Formula  Functional  Remark  Dens. [g/cm3]  Elastic modulus [GPa]  Mean number of nearest neighbours around a cation  avg. bond length [Å]  Formation energy per atom [eV atom⁻¹]
Si0.59B0.41OxNy glass (N/(N+O) = 0.34)  r²SCAN+rVV10  a learned potential made the glass  2.274  89.0  3.53  1.579  -2.08